Computed values

## copper (Cu) (space group Fm-3m, no. 225), substitutional Mn-Cl pair (both on Cu sites), separated by 4.99 Å in a supercell with 108 lattice sites, nominal site-to-site distance 5.05 Å, 1 host atom adjacent to both
r2SCAN results
μ(Mn): 3.92 μ_B
μ(Cl): 0.00 μ_B

## alpha-quartz SiO2 (space group P3221), C on Si's site next to a vacancy of O, net spin 1 μB at charge -1 and 0 μB at charge -2
HISS results
remark: it has rearranged away from the named sites; such barriers missed their lab check, and real ones can be far lower
classical electron capture barrier at charge -1 from the configuration coordinate diagram: 0.11 eV
Marcus barrier for electron capture in charge state -1: 0.11 eV

## titanium disilicide (TiSi2) (space group Cmcm, no. 63), vacancy-assisted Hf migration, on the Ti site, paired with a V_Ti, axes a < c < b
optB86b-vdW on r2SCAN geometries results
remark: not checked against measurements
binding energy of the solute–vacancy pair (positive values mean binding): 0.05 eV

## hafnium monocarbide (HfC) (space group Fm-3m, no. 225), vacancy-assisted Mn migration, replacing carbon, with a carbon-site vacancy as its partner
PBEsol on r2SCAN geometries results
remark: not checked against measurements
binding energy of the solute–vacancy pair (positive values mean binding): 0.29 eV

## a-HfAl2O5, one N2 molecule, lowest-energy interstitial site of one cell, centre 2.13 Å from the nearest pristine host atom, shortest contact with the host N···Al 2.20 Å, static configuration
r2SCAN+rVV10 results
remark: a learned potential made the glass; bonds of the glass change; for the intact gas, which may also react with the glass
overall charge on the molecule by Bader partitioning: -0.18 e
molecular bond length d: 1.107 angstrom
max. glass-atom displacement: 0.51 angstrom
glass strain energy: 0.65 eV

## β-Si3N4(0001) surface with 6.0 NH2/nm² and 6.0 NH/nm², reaction N-SiH2(NMe2)* + NH3 → N-SiH2(NH2)* + HNMe2 (co-reactant's ligand exchange; following N-H* + SiH2(NMe2)2 → N-SiH2(NMe2)* + HNMe2; the grafted Si is bonded to one NH of the surface), lateral cell size 1.50 nm²
r2SCAN+rVV10 results
remark: this method missed its lab check on barriers
intrinsic activation energy (adsorbed state to transition state): 1.40 eV
saddle-point energy relative to the reactant asymptote: 1.13 eV
backward activation energy from the adsorbed product complex: 1.25 eV

## bare β-Ga2O3(010), ordered monolayer of the alcohol C10H5F17O (R-OH → RO* + H*, R = 1H,1H,2H,2H-perfluorodecyl, H* on a surface anion)
r2SCAN+rVV10 on rev-vdW-DF2 geometries results
remark: not checked against measurements; the uncoated surface has a lower, rebuilt form; a small difference, which magnifies errors; at one density or more, includes a rearrangement of the surface
ΔE_rxn per additional molecule for a coverage change from 1.46 to 2.91 nm⁻² (exothermic if negative): -2.6 eV

## the gas-phase ligand exchange AlH(CH3)2 + TiCl4 → AlH(CH3)Cl + Ti(CH3)Cl3
PW6B95-D3(BJ)//ωB97X-D3(BJ) results
remark: not checked against measurements
ΔH_rxn at 298 K: -12.7 kJ mol⁻¹

## exchange reaction Ti(CH3)Cl3(g) + Al(C2H5)3(g) → Ti(C2H5)(CH3)Cl2(g) + Al(C2H5)2Cl(g)
ωB97X-D3(BJ) results
reacting Ti-Cl bond length in reactant 1: 2.17 angstrom
MBO(Ti–Cl) for the reacting bond in the first reactant: 1.15
Hirshfeld atomic charge on titanium in reactant 1: 0.45 e
bond distance d(Al–C) (reactant 2, reacting bond): 1.96 angstrom
Mayer bond order of the second reactant's reacting aluminum–carbon bond: 1.03
Hirshfeld (stockholder) charge of aluminum in the second reactant: 0.57 e

## the reaction CH3CH(CH3)OH* → CH3CH(CH2)OH* + H* on Pt(111)
optB88-vdW//rev-vdW-DF2 results
remark: not checked against measurements
energy change of the surface reaction, each species adsorbed on its own: 0.01 eV

## AlAs8Ga7 (space group F-43m, no. 216), Mo at an interstitial site (Mo_i), ordered structure, atoms exchanged with the bulk elements
rev-vdW-DF2 with HSE06 band edges results
remark: a lower state may be missing; not checked against measurements
defect formation energy at mid-gap: 3.51 eV
lowest-formation-energy charge state at midgap: 0.00 e

## alpha-aluminum oxide, vanadium-for-Al substitution, charge +1, spin 1/2, about C1 symmetry, nucleus: Al with 6 O at 1.85 to 1.96 Å, 3.28 Å from the atom with the most spin
r2SCAN on HSE06 geometries results
remark: the sign means little, as η is near 1
e²qQ/h of ²⁷Al: -1.35 MHz

## Si(110), with one H on each top Si atom, etch step (*Si)(*SiH)2Si• + CHF3(g) → (*Si)(*SiH)2SiF + CHF2(g) (the dangling bond taking F from CHF3), 1.25 nm² cell
HSE06-D3(BJ)//r2SCAN+rVV10 with a CCSD(T) cluster correction results
remark: this method missed its lab check on barriers; semilocal DFT tends to lower or remove radicals' barriers
barrier height ΔE‡ above the adsorbed pre-reaction complex: 1.67 eV
saddle-point energy relative to the separated-reactant asymptote: 1.53 eV
backward barrier from the surface-bound products: 1.94 eV
overall E_a (max. rise from any state to a later one, incl. desorption): 1.67 eV

## cathodic reaction of [As(C6H4O2)(OH)4]⁻ with 2 H⁺ and 2 e⁻ to give [AsO(C6H4O2)]⁻ and 3 H2O in aqueous media, ligand, in any protonation state: catecholate
r2SCAN-D4/SMD//B3LYP-D4 with 12 explicit outer waters results
remark: the method's mean absolute error on like measurements is 0.30 V
E°_red (vs. SHE): 0.32 V

## amorphous indium gallium oxide with an atomic In:Ga ratio of 1:2, O atom (neighbours In at 2.05 Å (which has 6 O), In at 2.19 Å (5 O), In at 2.21 Å (6 O); 3.93 Å from the defect) at an O vacancy holding one H (charge -1; as H on metal; the missing O was bonded to 1 In and 2 Ga; nearest metals Ga at 1.7 Å, Ga at 1.9 Å, In at 2.2 Å, In at 3.2 Å and Ga at 3.5 Å)
LAK on r2SCAN geometries results
remark: such values missed their lab check; a learned potential made the glass; the structure isn't a minimum in HSE06; metals trap two of the electrons, and in HSE06 such forms are almost never as stable as charge +1
oxygen-17 quadrupolar coupling C_Q: 5.67 MHz
quadrupole asymmetry parameter η: 0.36

## rhodium aluminide (RhAl) (space group Pm-3m, no. 221), migration of the I interstitial, p(HI) = p(H2) = 1 bar, assuming a dilute solution and no compound formation
PBEsol + harmonic transition-state theory on rescaled r2SCAN geometries and vibrations results
remark: not checked against measurements; the small cell strains the interstitial, raising its energy; the small cell strains the saddle, raising its energy
log₁₀ of the permeability Φ (atoms m⁻¹ s⁻¹) at 100 °C: -150.4
log₁₀ of the permeability Φ (atoms m⁻¹ s⁻¹) at 400 °C: -75.9
log₁₀ of the permeability Φ (atoms m⁻¹ s⁻¹) at 800 °C: -41.3

## first transition state in the aqueous cleavage of the Ga-O bond of [Ga(OH)3-OSi(OH)3]⁻ (a cluster model of a silicate of Ga) by H2O2 (keeping its O-O bond), 3 further explicit waters, etchant at 1 mol/L, a path on which the metal first binds the new group; at this point: Ga-O forms and H transfer
ωB97M-V/SMD//B3LYP-D4 results
WBI of the forming Ga–O bond: 0.28

## clean monoclinic HfO2(001) surface, surface O atom (bonded to 4 Hf; 2.7 Å below the adsorbate-free surface's top heavy atom) beside reacted XeF2 (split into Xe (on Hf) and 2 × F (on Hf)), adsorbate coverage of 0.95 per nm²
r2SCAN ΔSCF on r2SCAN+rVV10 geometries results
remark: its lab check passed, but had no case like this; the surface is metastable, as it has a lower form; other products may be lower
binding energy E_b of the oxygen 1s level with respect to the vacuum level of the surface without adsorbates (calibrated to one measured line): 536.11 eV
O 1s CLS relative to the substrate component: 0.06 eV
initial-state O 1s chemical shift referenced to the substrate signal: 0.06 eV
O 1s XPS shift due to final-state effects, measured from the substrate's own peak: 0.00 eV

## gaseous Mn(CF3)(CO)4, name: tetracarbonyl(trifluoromethyl)manganese
binary-encounter-Bethe (BEB) theory on Hartree-Fock orbitals with an ωB97M-V threshold results
remark: not checked against measurements
total ionisation cross section σ_ion for 10 eV electrons: 0.0955 Å²
total ionisation cross section σ_ion for 12 eV electrons: 0.282 Å²
total ionisation cross section σ_ion for 15 eV electrons: 0.820 Å²
total ionisation cross section σ_ion for 20 eV electrons: 2.33 Å²
total ionisation cross section σ_ion for 30 eV electrons: 7.43 Å²
total ionisation cross section σ_ion for 50 eV electrons: 13.2 Å²

## amorphous In-Ga-Zn oxide (In:Ga:Zn = 1:2:1), In atom (bonded to 4 O; to 5 O without the defect; 3.40 Å from the defect) at an O vacancy (charge 0; the missing O was bonded to 1 In, 1 Ga and 1 Zn; nearest metals In at 1.3 Å, Ga at 1.7 Å, Zn at 3.2 Å, In at 3.4 Å and Zn at 3.5 Å)
LAK on r2SCAN geometries results
remark: such values missed their lab check, which had only other elements; a learned potential made the glass; includes a lasting rearrangement of the glass
¹¹⁵In quadrupolar coupling constant C_Q: -207 MHz

## amorphous Si2N2O surface with 1.7 NH2/nm², 3.4 OH/nm² and 3.4 NH/nm², etch step (*N)(*O)2SiF + HF(g) + HF(g) → (*N)(*O)SiF2 + *OH + HF(g) (HF breaking the Si-O back bond, with a second HF as the proton's relay), at the Si initially bonded to F (1.59 Å), O (1.62 Å), O (1.62 Å) and N (1.70 Å), breaking its 1.62 Å bond, 1.18 nm² cell
RPBE//r2SCAN+rVV10 results
remark: r2SCAN+rVV10 missed its lab check on barriers; its edge-sharing tetrahedra may be unusually reactive; one patch of a glass that a learned potential made; one site of one small amorphous model; the surface is metastable, as it has a lower form
barrier height ΔE‡ above the adsorbed pre-reaction complex: 1.52 eV
saddle-point energy relative to the separated-reactant asymptote: 0.66 eV
backward barrier from the surface-bound products: 0.96 eV

## clean GaAs(110), reaction AsH3(g) → AsH2* + H* (dissociative adsorption; AsH2 goes to the Ga atom and H to the N atom) at two bonded surface atoms (bare Ga and bare N), 1.35 nm² cell
r2SCAN+rVV10 results
new As-Ga bond length in the product: 2.44 angstrom
new H-N bond length in the product: 1.03 angstrom

## a-Nb2O5, one N2 molecule, at one cell's bottleneck, in a ring of 6 Nb and 6 O atoms, centred 1.72 Å from the nearest atom of the undisturbed glass, closest contact N to O 2.41 Å
r2SCAN on r2SCAN+rVV10 geometries results
remark: not checked against measurements; a learned potential made the glass
gas permeation barrier, taken as the maximum insertion energy along the easiest path through the glass with respect to the free gas: 2.11 eV
activation energy for diffusion, from the most stable site to the top of the easiest path through the glass: 1.84 eV

## pre-reaction complex of the gas-phase oxidative addition IrH(PF3)3 + N2H4 → IrH(NH2)2(PF3)3, singlet spin state
ωB97X-D3(BJ) results
S − S(separated reactants) at 298 K and 1 bar: -170.3 J/(mol K)
Hirshfeld partial charge summed over the first reactant's atoms: -0.24 e